Computed values

clean rhodium (111) surface, ordered monolayer of the thiol C12H10S (R-SH → RS* + ½ H2, R = biphenyl-4-yl), 4.6 molecules per nm², 2 per cell by optB88-vdW on rev-vdW-DF2 geometries (remark: not checked against measurements) → average reaction energy per adsorbate (uncoated surface and gas as reference, negative = favourable) -2.52 eV
bare m-ZrO2(001) surface, ordered monolayer of the carboxylic acid C13H26O2 (R-COOH → RCOO* + H*, R = dodecyl, H* on a surface anion), 2.48 molecules per nm², 2 per cell by rev-vdW-DF2 (remark: not checked against measurements; the surface may rebuild to a lower form; includes a rearrangement of the surface) → average reaction energy per adsorbate (uncoated surface and gas as reference, negative = favourable) -3.18 eV, reaction energy per unit area relative to the uncoated surface and gas-phase molecules (negative = favorable) -7.9 eV/nm²